cadmium impurity in a 700-nanometer Ga15In21N36 film doped to a level of 1 × 10¹⁷ per cubic centimeter; VASP (PBE+U); η: 23.4 %
400 nm thick Ga19In17N36 with a doping level of 1E17/cm³ and containing Hg-S centers; VASP (PBE+U); η: 18.3 %